| Compound | Space group | Theory | Computed band gap [eV] |
|---|---|---|---|
| F2IKO2 | Pca21 | r²SCAN+rVV10 | 3.8 |
| BaCuScSe3 | Cmcm | HSE06 hybrid DFT | 1.5 |
| GeLiMg3 | P4/nmm | r2SCAN meta-GGA | 0.0 |
| SrCuSb | P63/mmc | HSE06 hybrid DFT | 0.5 |